First-principles data

1. dissociation of adsorbed BH2I into adsorbed BHI and H on Mo(111): r2SCAN+rVV10//rev-vdW-DF2 (remark: the same calculation in rev-vdW-DF2 missed its lab check; the path may rise further; only an estimate, as no saddle converged; a reactant or product has no intact minimum; further bonds break past the saddle) transition-state energy referenced to the vapour-phase reactant -0.69 eV
2. am-InGaZnO4, O atom (neighbours Ga at 1.85 Å (which has 4 O), Ga at 1.90 Å (4 O), In at 2.20 Å (4 O); 2.97 Å from the defect) at an O vacancy (charge +1; the missing O was bonded to 1 In and 3 Zn; nearest metals Zn at 1.9 Å, Zn at 2.0 Å, In at 2.2 Å, Zn at 2.4 Å and Ga at 3.4 Å): LAK on r2SCAN geometries (remark: not checked against measurements; a learned potential made the glass; it may ionize in a larger cell; this form is never the stable one in HSE06) ¹⁷O isotropic hyperfine coupling constant -110 MHz, smallest-magnitude principal value of the ¹⁷O hyperfine tensor -100 MHz, intermediate-magnitude principal component of the oxygen-17 hyperfine interaction -100 MHz, ¹⁷O HFC tensor principal value of greatest magnitude -130 MHz
3. amorphous SiO2 of low density, one Ne atom, at one cell's bottleneck, centred 3.08 Å from the nearest atom of the undisturbed glass, closest contact Ne to O 3.08 Å: PBE0-D3(BJ) on r2SCAN+rVV10 geometries (remark: not checked against measurements; the glass is a bond-switching model; the barrier is only a lower bound for its path; a lower path may be missing; the top is approximate, as no saddle converged) permeation barrier (highest point on the lowest-barrier path through the glass, relative to the free gas) -0.06 eV, migration barrier from the lowest-energy site to the highest saddle point on the most favorable path through the glass 0.02 eV
4. monoclinic HfO2 [P21/c, No. 14], hydrogen–oxygen complex (H(i)–O(i)), charge state -1, C1 symmetry: HSE06 at r2SCAN's lattice bond length r(H–O) in the defect centre 0.961 Å, H···A distance (A = nearest acceptor faced by the defect H, here O) 1.935 Å
5. POF3 adsorbed on Ru(0001): detailed balance with unit sticking on r2SCAN+rVV10//rev-vdW-DF2 (remark: the same calculation in rev-vdW-DF2 missed its lab check on binding energies; some starts fell apart, so it may be short-lived) log10(k_des/s⁻¹) at 200 °C 5.5, log10(k_des/s⁻¹) at 300 °C 7.4, log10(k_des/s⁻¹) at 400 °C 8.6
6. Pb-doped, O-deficient anatase TiO2 (1 Pb_Ti + 1 V_O in 16 f.u.), lowest arrangement found, stress-free, space group Pm, the ideal anatase cell's axes a ≤ b, single domain at 0 K and fixed strain: GGA-PBEsol (remark: the same calculation in r2SCAN+rVV10 missed its lab check; a very soft mode makes the permittivity uncertain along one axis; functionals disagree over twofold along one direction; the cell is polar, so this may be a frozen ferroelectric's response) average total (electronic + ionic) dielectric constant 139, εa(0) 51.0, static relative permittivity along the b axis 339, static k value in the c direction 28.1
7. θ-Al2O3 [C2/m, No. 12], aluminum-site vacancy (V(Al)), charge 0, spin 3/2, on the Al site with 4 O at a mean 1.77 Å, about C2 symmetry, nucleus: Al with 4 O at 1.75 to 1.79 Å, 3.4 Å from the atom with the most spin, mean of 2 alike: r2SCAN on HSE06 geometries (remark: the ground state is unsure) ²⁷Al quadrupolar coupling constant -7.25 MHz, net spin within the atom's Voronoi cell -0.003 electrons
8. clean AlN(10-10), band of the bend of NH bonded to three Al (2 modes per cell) at the reacting site after the step N2H4(g) → N2H3* + H* (at two bonded surface atoms (bare Al and bare N)), supercell cross-section 1.2 nm²: rev-vdW-DF2 (remark: the product may have lower forms) harmonic band position averaged over modes with intensities as weights 870 cm-1
9. Ti on the Si site at the Σ11 (113)[1-10] symmetric tilt grain boundary in fluorite CoSi2, preferred segregation site, areal solute density 1/0.94 nm⁻²: r2SCAN meta-GGA distance between the titanium solute and its closest cobalt neighbor 2.35 Å, distance between the titanium solute and its closest silicon neighbor 2.60 Å, Bader charge of solute Ti 1.43 e, atomic magnetic moment of the Ti solute, Hirshfeld partitioning 0.00 μB, volume of the Voronoi polyhedron around the Ti solute 14.4 Å³
10. amorphous In-Ga-O with In:Ga = 1:2, O atom (neighbours Ga at 1.83 Å (which has 4 O), In at 2.05 Å (5 O), In at 2.14 Å (6 O); 2.39 Å from the defect) at an O vacancy holding two H (charge 0; as two H on metals; the missing O was bonded to 4 Ga; nearest metals Ga at 1.6 Å, Ga at 2.1 Å, Ga at 2.3 Å, Ga at 2.3 Å and Ga at 3.2 Å): HSE06 ΔSCF on r2SCAN geometries (remark: not checked against measurements; a learned potential made the glass) O 1s chemical shift in binding energy, referenced to the average of all O sites in the defect-free film -0.12 eV
11. mono-H-terminated Si(111), one H per top-layer Si, etch step (*Si)2SiBr2 + Br(g) → (*Si)SiBr3 + *Si• (Br• breaking the Si-Si back bond; once the site has reacted with 1 HBr), 1.15 nm^2 surface supercell: HSE06-D3(BJ)//r2SCAN+rVV10 (remark: not checked against measurements; without the halogen atom's spin-orbit coupling) energy of adsorption before the reaction step (negative if bound) -0.44 eV
12. cation-deficient wurtzite GaN with 6.25% of cation sites vacant to compensate Si on 18.8% of cation sites, fully relaxed, single Ga36Si9N48 SQS: r2SCAN meta-GGA (remark: not checked against measurements) a-axis length 3.134 Å, c lattice parameter 5.112 Å
13. anatase TiO2 [I41/amd], Al on Ti's site, charge -1, atom: O with 2 Ti at 1.90 Å and 1 Al at 1.92 Å, 1.9 Å from the defect: r2SCAN meta-GGA ground-state q_Bader(O) -1.26 e, change in O Bader charge relative to the perfect crystal -0.10 e
14. single Cu adatom on the Ta(110) surface whose outermost layer is one-quarter Ti: RPBE (remark: the same calculation in r2SCAN+rVV10 missed its lab check on metal adatoms; the added element's arrangement is assumed) Ead, free-atom reference (negative for exothermic adsorption) -3.300 eV
15. amorphous In-Ga-O with In:Ga = 1:1, Ga atom (neighbours O at 1.82, 1.84, 1.90 and 1.91 Å; nearest metal In at 3.17 Å; 2.36 Å from the defect) at interstitial H (charge +1; as a hydroxyl; nearest metals Ga at 2.4 Å, In at 2.7 Å, Ga at 3.0 Å, Ga at 3.0 Å and In at 3.1 Å): LAK ΔSCF on r2SCAN geometries (remark: not checked against measurements; a learned potential made the glass; without the cell's charged background, about 0.2 eV higher per unit of positive charge) Ga 2p chemical shift in binding energy, referenced to the average of all Ga sites in the defect-free film 0.59 eV
16. gas-phase dissociative electron attachment e⁻ + SnMe3(OMe) → SnMe3⁻ + OCH3: r2SCAN-D4//ωB97X-D3(BJ) (remark: not checked against measurements) 0 K thermochemical threshold energy 1.75 eV
17. Cl-adsorbed cubic TaN(100) (θ = 20.8 Cl/nm², initially adsorbate-free surface), reaction HCl(g) → Cl(surface) + 1/2 H2(g), 0.77 nm^2 surface supercell: rev-vdW-DF2//r2SCAN+rVV10 (remark: not checked against measurements; a rebuilt layer, which a real surface needn't reach; r2SCAN+rVV10's magnetism here may be an artefact; the slab may be too thin; the starting surface has a lower form) integral reaction energy at this coverage, averaged from zero coverage -1.24 eV
18. Al-doped, O-deficient anatase TiO2 (2 Al_Ti + 1 V_O in 12 f.u.), single SQS, zero stress, space group P1, ideal anatase axes with a ≤ b, single domain at 0 K and constant strain: DFT-LDA (remark: the same calculation in r2SCAN+rVV10 missed its lab check) differential permittivity along b averaged over fields from −1 to +1 MV/cm 35.8, induced polarization along b at 1 MV/cm (stiffer sense) 3.08 μC/cm2, energy stored per unit volume in a 1 MV/cm field along the stiffer of the ±b directions 1.53 J/cm³, b-axis polarisation at 1 MV/cm relative to zero field (softer sense) 3.08 μC/cm2, charged energy density for a b-axis field of 1 MV/cm with the dielectrically softer polarity 1.54 J/cm³